Task: estimate the transition-state theory on HSE06-D3(BJ)//r²SCAN+rVV10 result for the reaction [C6H5O3P]H* + Ru(EtCp)2 → [C6H5O3P]Ru(EtCp)* + EtCpH (Ru(EtCp)2 = bis(ethylcyclopentadienyl)ruthenium) at a full inhibitor layer of phenylphosphonic acid (bound by PhPO3H2 + OH* → PC6H6O3* + H2O; 3.4 per nm²) on a-SiO₂ with a surface OH coverage of 4.1 per nm² (1.45 nm² cell, gas at 10 Pa) (remark: not checked against measurements; from a constrained structure, not a true saddle; one patch of a glass that a learned potential made; the slab has a lower form; with estimated vibrations).
Answer: activation energy for reaction out of the adsorbed state from the Arrhenius equation at 250 °C 2.57 eV, log10 k_fwd (k_fwd in s⁻¹, adsorbed reactant) at 250 °C -13.7, log10 kr (reverse reaction, kr in s⁻¹) at 250 °C 2.1 and log10 of the reaction probability per impingement at T = 250 °C -25.8

Task: estimate the transition-state theory on rev-vdW-DF2//r²SCAN+rVV10 result for the reaction [C4H9S]* + Si(OH)(OtBu)3 → OH* + [C4H9S]Si(OtBu)3 (Si(OH)(OtBu)3 = tris(tert-butoxy)(hydroxy)silane) at a full inhibitor layer of butanethiol (bound by BuSH → C4H9S* + ½ H2; 5.9 per nm²), less one molecule per cell, on clean molybdenum (110) surface (1.54 nm² cell, gas at 10 Pa) (remark: not checked against measurements; a surface atom is drawn up, over an unknown barrier; from a constrained structure, not a true saddle; with estimated vibrations).
Answer: log10 k_fwd (k_fwd in s⁻¹, adsorbed reactant) at 250 °C -62.9

Task: estimate the transition-state theory on optB88-vdW//r²SCAN+rVV10 result for the reaction RuCpEt(CO)2 → Ru(C5H5)(CO)2* + Et* (RuCpEt(CO)2 = dicarbonyl(cyclopentadienyl)(ethyl)ruthenium) at a full inhibitor layer of butanethiol (bound by BuSH → C4H9S* + ½ H2; 5.6 per nm²), less one molecule per cell, on bare TiN(100) slab (1.78 nm² cell, gas at 10 Pa) (remark: not checked against measurements; from a constrained structure, not a true saddle; its electronic state is in doubt; the final products' energy is unknown; the inhibitors move aside, over an unknown barrier; the reference layer relaxed to a lower form; with estimated vibrations).
Answer: lg(r_net / s⁻¹) per site, competing pathways excluded, T = 150 °C -40.1, lg(r_net / s⁻¹) per site, competing pathways excluded, T = 250 °C -32.5 and lg(r_net / s⁻¹) per site, competing pathways excluded, T = 350 °C -27.3

Q: What does transition-state theory on ωB97M-V//r²SCAN+rVV10 give for the reaction Ru(tmm)(CO)3 → Ru(tmm)(CO)2* + CO (Ru(tmm)(CO)3 = tricarbonyl(trimethylenemethane)ruthenium) at a full inhibitor layer of butanethiol (bound by BuSH + F* → C4H9S* + HF; 4.2 per nm²) on amorphous HfO₂ surface with 6.7 F atoms per nm² (1.19 nm² cell, gas at 10 Pa) (remark: not checked against measurements; a higher saddle may lie on the way; a surface atom is drawn up, over an unknown barrier; an unconfirmed saddle; one patch of a glass that a learned potential made; the slab has a lower form; with estimated vibrations)?
A: The log10 k_fwd (k_fwd in s⁻¹, adsorbed reactant) at 250 °C is -16.8.

Q: What does rev-vdW-DF2//r²SCAN+rVV10 give for the reaction C6H11O* + H2O → C6H12O + OH* at a full inhibitor layer of 3-hexyne (bound by hexyne + H* → C6H11*; 2.8 per nm²) on native cobalt oxide, modelled as wurtzite CoO(0001) with 5.7 bridging OH/nm² (1.40 nm² cell) (remark: r2SCAN+rVV10 missed its lab check on layers' densities and losses; a higher saddle may lie on the way; includes a rearrangement of the surface; the top comes before the co-reactant splits; this method nearly closes the oxide's gap)?
A: The ETS − EIS, with the adsorbed state as initial state (IS) is 1.32 eV.

Task: estimate the HSE06-D3(BJ)//r²SCAN+rVV10 result for the reaction Si-H* + RuO4 → Si-(RuO4·H)* on hydrogen-terminated silicon (110) surface with one H atom on each topmost Si (1.25 nm² cell) (remark: not checked against measurements).
Answer: E(adsorbed products) − E(separated reactants) -3.67 eV

Q: What does transition-state theory on optB88-vdW//r²SCAN+rVV10 give for the reaction MoO2Cl2 → MoO2Cl* + Cl* at a full inhibitor layer of aniline (bound by aniline + OH* → C6H6N* + H2O; 3.3 per nm²) on hydroxylated hexagonal La₂O₃(0001) (10.0 OH/nm²) (1.20 nm² cell, gas at 10 Pa) (remark: not checked against measurements; from a constrained structure, not a true saddle; other bonds change too; the constraint may raise the top; the product can fall back, so it assumes a further step that takes 1 s; the slab has a lower form; the surface has many forms, and lower ones may exist; with estimated vibrations)?
A: The lg(r_net / s⁻¹) per site, competing pathways excluded, T = 250 °C is -2.5, the lg(r_net / s⁻¹) per site, competing pathways excluded, T = 400 °C is -4.7 and the lg(r_net / s⁻¹) per site, competing pathways excluded, T = 550 °C is -6.5.

Task: estimate the HSE06-D3(BJ)//r²SCAN+rVV10 result for bis(ethylcyclopentadienyl)ruthenium adsorbed on a full inhibitor layer of ethanol (bound by EtOH + OH* → C2H5O* + H2O; 3.4 per nm²), less one molecule per cell, on amorphous MoO₃, OH coverage 4.1 nm⁻² (native MoOx model) (1.46 nm² cell) (remark: not checked against measurements; one patch of a glass that a learned potential made; the adsorbed precursor is ionized, so this holds only at about one per cell).
Answer: E_ads of the molecule (negative = bound) -1.28 eV

Task: estimate the r²SCAN+rVV10 result for the reaction HfCl4 → HfCl4 (which only trades Cl with the surface, and is left with no bond to it) on Cu(100)-c(2×2)-Cl (fourfold hollow sites) (1.01 nm² cell) (remark: not checked against measurements; a product has no bond to the surface, and might desorb).
Answer: E(adsorbed products) − E(separated reactants) -0.45 eV

Task: estimate the transition-state theory on optB88-vdW//r²SCAN+rVV10 result for the reaction O-H* + InCp → O-In* + CpH (InCp = (cyclopentadienyl)indium) at a full inhibitor layer of aniline (bound by aniline + OH* → C6H6N* + H2O; 4.5 per nm²) on amorphous Al2O3 with 7.2 OH per nm² (1.11 nm² cell, gas at 10 Pa) (remark: not checked against measurements; one patch of a glass that a learned potential made; the slab has a lower form; with estimated vibrations).
Answer: lg(r_net / s⁻¹) per site, competing pathways excluded, T = 150 °C -18.7, lg(r_net / s⁻¹) per site, competing pathways excluded, T = 250 °C -15.1 and lg(r_net / s⁻¹) per site, competing pathways excluded, T = 350 °C -12.6

Q: What does rev-vdW-DF2//r²SCAN+rVV10 give for the reaction Ir(MeCp)(chd) → Ir(MeCp)* + chd* (Ir(MeCp)(chd) = (1,3-cyclohexadiene)(methylcyclopentadienyl)iridium) on clean ruthenium (0001) surface (1.01 nm² cell) (remark: r2SCAN+rVV10 missed its lab check on barriers; crowded by its periodic images; the adsorbed molecule has a nearly broken bond; the saddle covers only part of the step)?
A: The ETS − EIS, with the adsorbed state as initial state (IS) is 1.37 eV.

Task: estimate the transition-state theory on HSE06-D3(BJ)//r²SCAN+rVV10 result for the reaction Mo(CO)6 → MoC6O6* (in which the surface's O-H bond parts) on hydroxylated wurtzite ZnO(0001), with 5.6 bridging OH per nm² (1.08 nm² cell, gas at 10 Pa) (remark: r2SCAN+rVV10 missed its lab check on sticking probabilities; the polar slab has an unscreened field).
Answer: activation energy for reaction out of the adsorbed state from the Arrhenius equation at 250 °C 0.28 eV, log10 k_fwd (k_fwd in s⁻¹, adsorbed reactant) at 250 °C 9.3, log10 kr (reverse reaction, kr in s⁻¹) at 250 °C 1.6 and log₁₀ of the forward reaction rate per surface site (s⁻¹) at 250 °C, back reaction ignored 1.4

Task: estimate the transition-state theory on rev-vdW-DF2//r²SCAN+rVV10 result for the reaction O-H* + Hf(MeCp)2Me(OMe) → O-Hf(MeCp)2Me* + MeOH (Hf(MeCp)2Me(OMe) = methoxo(methyl)bis(methylcyclopentadienyl)hafnium) on 4H-SiC(0001), with one OH on each top Si atom (0.98 nm² cell, gas at 10 Pa) (remark: this method missed its lab check on sticking probabilities; on the hexagonally stacked one of this polytype's two terraces; with estimated vibrations).
Answer: log10 k_fwd (k_fwd in s⁻¹, adsorbed reactant) at 250 °C -5.8

Q: What does transition-state theory on r²SCAN+rVV10 give for the reaction [C4H12NSi]* + Ta(NMe2)5 → NMe2* + [C4H12NSi]Ta(NMe2)4* (Ta(NMe2)5 = pentakis(dimethylamido)tantalum) at a full inhibitor layer of bis(dimethylamino)dimethylsilane (bound by SiMe2(NMe2)2 → SiC4H12N* + C2H6N*; 1.3 per nm²) on bare c-TaN(100) (distorted) (1.54 nm² cell, gas at 10 Pa) (remark: not checked against measurements; from a constrained structure, not a true saddle; its electronic state is in doubt; the final products' energy is unknown; the ideal slab's distortion is peculiar to this cell; with estimated vibrations)?
A: The lg(r_net / s⁻¹) per site, competing pathways excluded, T = 150 °C is -61.5, the lg(r_net / s⁻¹) per site, competing pathways excluded, T = 250 °C is -50.8 and the lg(r_net / s⁻¹) per site, competing pathways excluded, T = 350 °C is -43.6.

Q: What does rev-vdW-DF2//r²SCAN+rVV10 give for the reaction WOCl4 → WOCl3* + Cl* at a full inhibitor layer of aniline (bound by aniline → C6H6N* + ½ H2; 2.7 per nm²) on clean tungsten (110) surface (1.48 nm² cell) (remark: not checked against measurements; from a constrained structure, not a true saddle)?
A: The transition-state energy relative to the separated reactants is -1.22 eV.

Task: estimate the RPBE//r²SCAN+rVV10 result for the reaction HfCpCl3 → Hf(C5H5)Cl2* + Cl* (HfCpCl3 = trichloro(cyclopentadienyl)hafnium) on disordered RuO2 layer on Ru(0001), with 3.8 OH per nm² (a model of ruthenium's native oxide) (1.57 nm² cell) (remark: r2SCAN+rVV10 missed its lab check on barriers; a structure isn't fully relaxed; an unconfirmed saddle; includes a change of the surface's moments; its electronic state is in doubt; one patch of a glass that a learned potential made).
Answer: ETS − EIS, with the adsorbed state as initial state (IS) 0.33 eV